First-principles data

- Bi2Al3P3S3 in No. 25: r²SCAN theoretical density 4.021 g/cm3, average nearest-neighbor distance ⟨dNN⟩ 2.395 Å, cell parameter a 4.023 Å, cell parameter along the b axis 12.80 Å, c lattice constant 5.518 Å, average Bi-site bond length (4 nearest neighbors) 2.731 Å
- ZrTiTa12W2 in No. 202, +3% uniaxial deformation along [110]: PBEsol cell volume per atom 18.0 Å^3/atom
- InB5N4P2 in No. 187: HSE06 density of states within about 0.4 eV of the Fermi energy 0.068 states/eV per atom
- C17H10N5O8S4 in P-1: rVV10 Hill shear modulus 6.18 GPa, E_VRH 16.51 GPa, isotropic Poisson ratio (VRH) 0.336
- VHg in No. 11, in the unit cell of VAu: PBEsol total magnetic moment per atom 0.04 μB/atom
- SiS2 in I4/mcm: LDA median ħω of optical transitions 6.558 eV
- BeCd6Te7 in No. 146: optPBE-vdW hole effective mass (harmonic mean over directions) 0.172 m₀
- Pb3ZnTaNbO9 in No. 156: HSE06 ΔHf -2.02 eV atom⁻¹
- W2SnTe4Se2 in No. 156: OFR2 (remark: doubtful: it includes the strain energy of another functional's geometry) ΔHf -0.09 eV atom⁻¹
- SrMgO4 in No. 5: r²SCAN isotropic aggregate VS 3.168 km/s, elastic-constant Debye temperature TD 458.9 K
- FeIn2SnO6 in No. 148, ferromagnetic (10-11) planes stacked antiferromagnetically: HSE06 calculated energy gap 0.00 eV
- Nb5VCoAg in No. 25: PET-OMat-S (machine-learned potential) cell volume per atom 16.7 Å^3/atom
- CoAgSn6 in No. 148: LDA incompressibility 69 GPa
- CrCo8 in No. 139: MEAM (force field) Hill shear modulus 77.51 GPa, E_VRH 205.4 GPa, elastic constant C11 306.6 GPa, elastic constant C12 128.6 GPa, elastic constant C13 152.1 GPa, elastic constant C33 278.9 GPa
- KAgPtF6 in P312, +2% biaxial strain in the (0001) plane: OFR2 strain-induced change in total energy 2.880 meV per atom, mean in-plane stress σ∥ (positive = tensile) 1.225 GPa
- La8Sc2Sb2SeS3 in No. 12: PBEsol ΔHf -1.15 eV atom⁻¹
- TiCoSi in Pnma, +2% uniaxial strain along [100], other dimensions held: r²SCAN density of states within about 0.4 eV of the Fermi energy 0.706 states/eV per atom, strain-induced change in total energy 4.332 meV per atom, tension-positive uniaxial stress 5.935 GPa
- MoCr3Al2C2 in No. 156: r²SCAN cell parameter a 2.874 Å, c lattice constant 12.87 Å, theoretical density 5.952 g/cm3, average nearest-neighbor distance ⟨dNN⟩ 2.150 Å, shortest Mo–neighbor distance in the first coordination shell 2.106 Å, first-shell Mo bond distance (max.) 2.106 Å
- Nb2TaMo in Fm-3m, on the lattice of Nb2WMo: r²SCAN incompressibility 231 GPa
- Ti5In3 in P63/mcm: rev-vdW-DF2 density of states within about 0.4 eV of the Fermi energy 1.242 states/eV per atom
- Co3Ni5 in No. 123: PBEsol density of states within about 0.2 eV of the Fermi energy 1.025 states/eV per atom, DOS spin polarization near EF -69.72 %, largest single-site spin moment (m_max) 1.681 Bohr magnetons, orbital moment m_orb of the most strongly magnetic element 0.075 Bohr magnetons
- ThCr2Si2-type LaCo2Si2: PBEsol+SOC density of states within about 0.4 eV of the Fermi energy 0.779 states/eV per atom
- ordered AlAs0.75Sb0.25 in No. 121: PBEsol ΔHf -0.33 eV atom⁻¹
- ScSCl in No. 160: r2SCAN+D3(BJ) Hill shear modulus 7.27 GPa, E_VRH 19.60 GPa, elastic constant C11 44.30 GPa, elastic constant C12 22.51 GPa, elastic constant C13 12.47 GPa